Simulation summary

| crystal | symmetry | method | result | experimental value |
|---|---|---|---|---|
| HfPdSi | Pnma, #62 | DFT (r2SCAN) | ρ_calc 10.81 g/cc; decomposition energy ΔE_d (compound minus competing phases) -82 meV per atom; cohesive energy 6.02 eV atom⁻¹; density of states at the Fermi level 0.06 per eV per atom | - |
| Ca2Ga2Sb | R-3m | DFT (r2SCAN) | ρ_calc 4.39 g/cc; decomposition energy ΔE_d (compound minus competing phases) 85 meV per atom; cohesive energy 3.23 eV atom⁻¹; density of states at the Fermi level 0.35 per eV per atom | - |
| GaAlCl4 | Pnna | DFT (r2SCAN) | ρ_calc 2.38 g/cc; decomposition energy ΔE_d (compound minus competing phases) 14 meV per atom; cohesive energy 3.41 eV atom⁻¹ | - |
| Rb2ZnCl4 | Pnma, #62 | r2SCAN+rVV10 | ρ_calc 3.07 g/cc; decomposition energy ΔE_d (compound minus competing phases) -19 meV per atom; cohesive energy 3.22 eV atom⁻¹ | - |
| TlSeH | Cmc21, #36 | DFT (r2SCAN) | ρ_calc 6.30 g/cc; decomposition energy ΔE_d (compound minus competing phases) 27 meV per atom; cohesive energy 2.54 eV atom⁻¹ | - |
| NaCaCu2As2 | P-3m1, #164 | DFT (r2SCAN) | ρ_calc 4.66 g/cc; decomposition energy ΔE_d (compound minus competing phases) 8 meV per atom; cohesive energy 3.43 eV atom⁻¹; density of states at the Fermi level 0.20 per eV per atom | - |
| RbSb3Se5 | Pnma, #62 | r2SCAN+rVV10 | ρ_calc 5.09 g/cc; decomposition energy ΔE_d (compound minus competing phases) 22 meV per atom; cohesive energy 3.03 eV atom⁻¹ | - |
| Al2TeO6 | P-31m, #162 | DFT (r2SCAN) | ρ_calc 5.53 g/cc; decomposition energy ΔE_d (compound minus competing phases) 90 meV per atom; cohesive energy 5.23 eV atom⁻¹ | - |
| NaBiP2S6 | P21 | DFT (r2SCAN) | ρ_calc 3.51 g/cc; decomposition energy ΔE_d (compound minus competing phases) 6 meV per atom; cohesive energy 3.36 eV atom⁻¹ | - |
| hexagonal BaBr2 | - | r2SCAN+rVV10 | ρ_calc 4.92 g/cc; decomposition energy ΔE_d (compound minus competing phases) -843 meV per atom; cohesive energy 4.28 eV atom⁻¹ | BaBr2 (Pnma): density = 4.8 g/cm³ (298 K), cohesive energy = 3.97 eV per atom |
| Pb2SnF6 | Cmcm, #63 | r2SCAN+rVV10 | ρ_calc 6.79 g/cc; decomposition energy ΔE_d (compound minus competing phases) 43 meV per atom; cohesive energy 4.17 eV atom⁻¹ | - |
| Sn3F8 | C2/m | DFT (r2SCAN) | ρ_calc 4.74 g/cc; decomposition energy ΔE_d (compound minus competing phases) 21 meV per atom; cohesive energy 4.08 eV atom⁻¹ | - |
| Mg3Hg | I4/mmm, #139 | DFT (r2SCAN) | ρ_calc 5.40 g/cc; decomposition energy ΔE_d (compound minus competing phases) 55 meV per atom; cohesive energy 1.52 eV atom⁻¹; density of states at the Fermi level 0.33 per eV per atom | - |
| ScRh2H3 | Imm2, #44 | DFT (r2SCAN) | ρ_calc 7.28 g/cc; cohesive energy 4.08 eV atom⁻¹; density of states at the Fermi level 0.278 per eV per atom | - |
| SrGaN | P4/nmm, #129 | rev-vdW-DF2 | ρ_calc 5.08 g/cc; decomposition energy ΔE_d (compound minus competing phases) -26 meV per atom; density of states at the Fermi level 0.17 per eV per atom | - |
| LiZnP | P4/nmm, #129 | DFT (r2SCAN) | ρ_calc 3.57 g/cc; decomposition energy ΔE_d (compound minus competing phases) 98 meV per atom; cohesive energy 2.70 eV atom⁻¹ | - |